First-principles data

strontiofluorite (strontium difluoride), (001) in-plane biaxial strain of -2.4% / PBE+D3(BJ) / E_strain: 8.001 meV per atom / direction-averaged in-plane stress σip (positive for tension): -3.310 GPa
Li2ZrN2 (P-3m1), +2% uniaxial strain along [11-20] / DFT-PBEsol / E_strain: 3.994 meV per atom / uniaxial stress (+ tensile, − compressive): 6.411 GPa
YGaN2 (P-4m2), (001) in-plane biaxial strain of -1% / PET-OMAD-S (machine-learned potential) / E_strain: 1.782 meV per atom / direction-averaged in-plane stress σip (positive for tension): -1.786 GPa
ordered Ge0.25Si0.75 (P-4m2), shear strain of +4.5% between the [110] and [001] directions / GFN1-xTB (tight binding) / E_strain: 7.501 meV per atom / shear stress: 2.357 GPa
AlB2-type yttrium diboride, (10-10) in-plane biaxial strain of +1.5% / PET-MAD-S 1.6 (machine-learned potential) / E_strain: 6.087 meV per atom / direction-averaged in-plane stress σip (positive for tension): 5.168 GPa
NaCl-type strontium monoselenide, shear strain of +2.25% between the [001] and [110] directions / DFT (LDA) / E_strain: 1.000 meV per atom / shear stress: 0.496 GPa
zinc-blende aluminium phosphide, (110) in-plane biaxial strain of -1.6% / WC / E_strain: 5.832 meV per atom / direction-averaged in-plane stress σip (positive for tension): -2.825 GPa
AlBN2 (Cm), (001) in-plane biaxial strain of +1% / DFT (LDA) / E_strain: 2.883 meV per atom / direction-averaged in-plane stress σip (positive for tension): 5.188 GPa
marcasite-type FeSe2 (Pnnm), +2.4% biaxial strain in the (100) plane, other dimensions held / DFT-PBEsol / E_strain: 18.25 meV per atom / direction-averaged in-plane stress σip (positive for tension): 7.367 GPa
indium(III) nitride, (0001) in-plane biaxial strain of +1.5% / PET-MAD-S 1.6+D3(BJ) (machine-learned potential) / E_strain: 5.418 meV per atom / direction-averaged in-plane stress σip (positive for tension): 3.678 GPa
B3 zinc(II) oxide, (001) in-plane biaxial strain of +0.75% / Tersoff (force field) / E_strain: 0.611 meV per atom / direction-averaged in-plane stress σip (positive for tension): 1.040 GPa
beta-carborundum, uniaxial [110] strain of +2%, laterally clamped / PET-OMat-S (machine-learned potential) / E_strain: 5.896 meV per atom / uniaxial stress (+ tensile, − compressive): 8.974 GPa
T2-MgAl2C2 (P-3m1), -3% uniaxial strain along [11-20] / DFT-PBEsol / E_strain: 8.625 meV per atom / uniaxial stress (+ tensile, − compressive): -8.186 GPa
B2AsSb (P-4m2), (001) in-plane biaxial strain of -0.75% / DFT-PBEsol / E_strain: 1.468 meV per atom / direction-averaged in-plane stress σip (positive for tension): -1.953 GPa
lithium fluoride, (111) in-plane biaxial strain of -0.5% / PET-OMat-S (machine-learned potential) / E_strain: 0.196 meV per atom / direction-averaged in-plane stress σip (positive for tension): -0.748 GPa
caesium silver antimony chloride double perovskite (Fm-3m), (111) in-plane biaxial strain of +3.6% / CHGNet 0.3.0 (machine-learned potential) / E_strain: 4.773 meV per atom / direction-averaged in-plane stress σip (positive for tension): 0.657 GPa
magnesia, (001) in-plane biaxial strain of -0.5% / PBE+D3(BJ) / E_strain: 0.496 meV per atom / direction-averaged in-plane stress σip (positive for tension): -1.821 GPa
MgZnSSe (Pmm2), (010) in-plane biaxial strain of +2.4% / PET-OMat-S (machine-learned potential) / E_strain: 8.288 meV per atom / direction-averaged in-plane stress σip (positive for tension): 2.309 GPa
C15 ZrMo2 (Fd-3m), +2.4% biaxial strain in the (001) plane, other dimensions held / PET-OMat-S (machine-learned potential) / E_strain: 25.20 meV per atom / direction-averaged in-plane stress σip (positive for tension): 8.775 GPa
BeZnSeTe (P3m1), -1% biaxial strain in the (0001) plane / PET-OMat-S+D3(BJ) (machine-learned potential) / E_strain: 2.042 meV per atom / direction-averaged in-plane stress σip (positive for tension): -1.486 GPa
B32 NaIn, (001) in-plane biaxial strain of -1.2% / MACE-MPA-0 (machine-learned potential) / E_strain: 0.405 meV per atom / direction-averaged in-plane stress σip (positive for tension): -0.206 GPa
NiSi3P4 (I-42m), (001) in-plane biaxial strain of +2% / DFT (LDA) / E_strain: 7.176 meV per atom / direction-averaged in-plane stress σip (positive for tension): 3.447 GPa
BaAlGeH (P3m1), ε_biax = +2% in the (0001) plane, all other strains zero / CHGNet 0.3.0+D3(BJ) (machine-learned potential) / E_strain: 5.093 meV per atom / direction-averaged in-plane stress σip (positive for tension): 1.918 GPa
B2 PdCu (Pm-3m), (001) in-plane biaxial strain of +1.2% / MEAM (force field) / E_strain: 0.512 meV per atom / direction-averaged in-plane stress σip (positive for tension): 0.583 GPa